First-principles data

Re₈USc₃ (space group P3m1, no. 156) was studied in GGA-PBEsol, where its volume equals 17.1 Å3/atom. A neutral Cu vacancy (4-fold site) in La2Cu3Ga4Ge (space group P-4m2) (40-atom cell, from the pure elements) was studied in GGA-PBEsol, where its energy of formation equals 0.73 eV. Ti_Ga⁰ (site 1 of 2) in Ga₅Ti₂ (space group P4/mbm, no. 127) (periodic cell with 42 atoms) was studied in r²SCAN+SOC, where its density of states within about 0.4 eV of the Fermi energy equals 0.550 states/eV per atom. Si_S in GeS₂ (space group I4̄2d, no. 122) (1 of 20 replaced) was studied in HSE, where its energy of substitution equals 2.58 eV. V_Ti⁰ (site 1 of 3) in Nb₃Ti₃Hf₂C₄ (space group P3m1, no. 156) (periodic cell with 48 atoms) was studied in r²SCAN+SOC, where its density of states within about 0.4 eV of the Fermi energy equals 0.566 states/eV per atom. Within r²SCAN, TiNiAs (space group Pnma) is found to have a density of states within about 0.4 eV of the Fermi energy of 0.670 states/eV per atom. Within HSE, Sb_Mo in scheelite-type MoSrO₄ (space group I4₁/a, no. 88) (1 of 4 replaced) is found to have a computed widest gap in the density of states around E_F of 4.441 eV, a computed electronic gap between occupied and empty levels of 0.000 eV, a net magnetic moment of the simulation cell (spin only) of 1 μ_B and a maximum local spin moment of 0.280 μ_B. Within DSH, Ge_Bi (site 1 of 2) in Bi₂Mg₂NaK (space group P4mm, no. 99) (1 of 8 replaced) (remark: doubtful) is found to have a net magnetic moment of the simulation cell (spin only) of 1 μ_B. Within MACE-MPA-0 (machine-learned potential), Cu₇Ag₂ (space group I4/mmm, no. 139) is found to have a wavenumber of the lowest-lying optical phonon at the Brillouin zone centre (negative if imaginary) of 51.03 1/cm. The (110) surface of BaSrMgIn (space group F-43m) (11.7 Å film) was studied in r²SCAN, where its surface formation energy equals 0.44 J/m2. A neutral Si interstitial in Ge3Si4C3 (space group Cm) (30-atom cell) was studied in r²SCAN, where its density of states within about 0.4 eV of the Fermi energy equals 0.083 states/eV per atom. Mgᵢ⁰ in ZnCdMg₂S₄ (space group P3m1, no. 156) (periodic cell with 48 atoms) was studied in GGA-PBEsol, where its maximum change in position of a host atom equals 1.173 Å.